Calculated properties

According to r²SCAN, Sn₂CaO₅ (space group Cmcm) has an electron Frohlich coupling of 1.28, an electron polaron binding of 91 meV, an electron polaron mass of 0.38 m_e, a hole Frohlich coupling of 4.98, a hole polaron binding of 378 meV and a mean longitudinal polar phonon of 70 meV.
According to r²SCAN, Nb₃SbP₆O₂₄ (space group R3) (remark: signs depend on the cell's orientation) has an electrons' part of the Pockels coefficient (r33) of -1.37 pm/V, an electrons' part of the Pockels coefficient (r22) of 1.51 pm/V, an electrons' part of the Pockels coefficient (r41) of 0.00 pm/V, an electrons' part of the Pockels coefficient (r11) of -0.24 pm/V, an electrons' part of the Pockels coefficient (r13) of 0.66 pm/V and an electrons' part of the Pockels coefficient (r51) of 0.69 pm/V.
According to HSE, Sr₆BiFeB₆O₁₈ (space group R3̄) has an electronic permittivity of 3.24, a refractive index of 1.80, a birefringence of 0.064, a reflectance below the gap of 0.081 and an electronic polarisability of 40.9 Å³ per formula unit.
According to HSE06 + SOC, holes in Ag₂SrBaP₂ (space group P3̄m1) has a Seebeck coefficient at 600 K (doping 1e+18 per cm³) of 473 μV/K, a Seebeck coefficient at 600 K (doping 1e+19 per cm³) of 281 μV/K and a Seebeck coefficient at 600 K (doping 1e+20 per cm³) of 113 μV/K.
At the r2SCAN+rVV10 level, C₂H₈ONI (space group P1̄) shows a vibrational free energy (50 K) of 237 meV/atom, a vibrational free energy (100 K) of 235 meV/atom, a vibrational free energy (200 K) of 227 meV/atom, a vibrational free energy (298 K) of 216 meV/atom, a vibrational free energy (600 K) of 163 meV/atom and a vibrational free energy (1000 K) of 59 meV/atom.
According to r²SCAN, Y₃Ba₂Si₂O₈F₅ (space group Pba2) (temperature: 600 K) has a median free path (heat carriers) of 10 nm, a median speed (heat carriers) of 2.4 km/s and a median lifetime (heat carriers) of 4.2 ps.
According to r²SCAN, antiperovskite Mg₃SbN (temperature: 600 K) has a lattice thermal conductivity of 4.2 W/(m K), an isotopically pure lattice thermal conductivity of 4.2 W/(m K), a lattice thermal conductivity in 100 nm grains of 3.4 W/(m K), a lattice thermal diffusivity of 1.7 mm²/s, an isochoric heat capacity of 2.43 MJ/(m³ K) and a heat capacity weighted anharmonic linewidth percent of frequency of 3.6.
At the r²SCAN level, AgVO₅Se (space group Pbcm) (remark: has imaginary modes) shows a most imaginary phonon frequency of -194 cm-1, a highest phonon frequency of 1056 cm-1 and a highest longitudinal phonon frequency at gamma of 1017 cm-1.
At the r2SCAN + SOC level, MgCaSrSbP (space group Cmc2₁) (remark: The undoped crystal's own electrons and holes change the coefficient by 10 μV/K or more up to 10¹⁸ per cm³ at 900 K, and the second set's often at heavier doping and lower temperature too. Those values hang on the gap, and on giving electrons and holes the same relaxation time. r2SCAN usually makes a gap too narrow. HSE06 gives these bands a gap of 1.39 eV) shows a undoped conductivity over relaxation time (a, 600 K) of 0.00015 ×10¹⁸ per Ω m s, a undoped conductivity over relaxation time (a, 900 K) of 0.012 ×10¹⁸ per Ω m s, a undoped conductivity over relaxation time (b, 600 K) of 2e-05 ×10¹⁸ per Ω m s, a undoped conductivity over relaxation time (b, 900 K) of 0.0015 ×10¹⁸ per Ω m s, a undoped conductivity over relaxation time (c, 600 K) of 3e-05 ×10¹⁸ per Ω m s and a undoped conductivity over relaxation time (c, 900 K) of 0.0023 ×10¹⁸ per Ω m s.
According to r2SCAN+rVV10, Ba3Sc2S6 (space group I4/mmm) (at 300 K) has a cubic forces at classical thermal displacements percent of harmonic of 18, a four phonon percent of heat carrying phonons scattering of 12 and a tunnelling percent of conductivity of 10.
At the HSE06 + SOC level, electrons in Ag₂Mo₂O₇ (disilver dimolybdate) (space group P1̄) shows a Seebeck coefficient at 300 K (doping 1e+18 per cm³) of -672 μV/K, a Seebeck coefficient at 300 K (doping 1e+19 per cm³) of -474 μV/K, a Seebeck coefficient at 300 K (doping 1e+20 per cm³) of -278 μV/K and a Seebeck coefficient at 300 K (doping 1e+21 per cm³) of -108 μV/K.
At the r²SCAN level, GaZnCu₆ (space group P6̄m2) shows a plasma energy of 7.8 eV, a root mean square Fermi speed of 1.01 ×10⁶ m/s, a coupling weighted logarithmic mean phonon energy of 16 meV, a coupling weighted root mean square phonon energy of 18 meV, a lambda times mean square phonon energy of 78 meV² and a phonon energy below which half of lambda lies of 16 meV.